Simulation summary

compound  system  method  remark  result
F/a-SiO$_{2}$ at 4.1 F atoms nm⁻²  C atom (in C4H8O; bonded to 3 H and C) of reacted butanal (inserted into a surface Si-O bond), coverage = 0.69/nm2  HSE06 ΔSCF on r²SCAN+rVV10 geometries  not checked against measurements; one small patch, and a learned potential made the glass; the surface is metastable, as it has a lower form; other products may be lower  core-level C 1s binding-energy shift (relative to C bonded to 3 H and C in gaseous butanal) -0.25 eV
bare Ru(0001)  C atom (bonded to 3 C and Pt) of intact adsorbed Pt(MeCp)Me3, coverage 0.99 per nm²  r²SCAN ΔSCF on r²SCAN+rVV10 geometries  not checked against measurements; partly dissociated, with a bond stretched by over 18%; at best metastable, as a reacted form is lower  core-level C 1s binding-energy shift (relative to C bonded to 3 C and Pt in gaseous Pt(MeCp)Me3, after adding the adsorbate-free surface's work function) -1.03 eV; initial-state part of the C 1s shift (relative to C bonded to 3 C and Pt in gaseous Pt(MeCp)Me3, after adding the adsorbate-free surface's work function) 1.43 eV; final-state (screening) part of the C 1s shift (relative to C bonded to 3 C and Pt in gaseous Pt(MeCp)Me3, after adding the adsorbate-free surface's work function) -2.46 eV
F/a-Al$_{2}$O$_{3}$ at 7.2 F atoms nm⁻²  C atom (bonded to 3 H and N; one of 2 alike) of intact adsorbed SiMe3(NMe2), coverage = 0.90/nm2  HSE06 ΔSCF on r²SCAN+rVV10 geometries  not checked against measurements; one small patch, and a learned potential made the glass; the surface is metastable, as it has a lower form; a bond of the surface opens  core-level C 1s binding-energy shift (relative to C bonded to 3 H and N in gaseous SiMe3(NMe2)) 0.96 eV
Mo(110) with half a monolayer of O adsorbed at three-fold hollows in a (2×1) pattern  C atom (bonded to 2 H, C and Al; C-C 1.53 Å, C-Al 2.03 Å) of intact adsorbed AlEt3, coverage = 0.89/nm2  RPBE ΔSCF on r²SCAN+rVV10 geometries  not checked against measurements; at best metastable, as a reacted form is lower  core-level C 1s binding-energy shift (relative to C bonded to 2 H, C and Al in gaseous AlEt3, after adding the adsorbate-free surface's work function) -1.36 eV